First-principles data

Task: estimate the DFT (r2SCAN) result for Ba3Nb2Mo2O12 (Fdd2).
Answer: formation enthalpy -2.85 eV/atom

Task: estimate the r2SCAN+U result for Re2Cr2LiF15 (P6_322).
Answer: formation enthalpy -2.69 eV/atom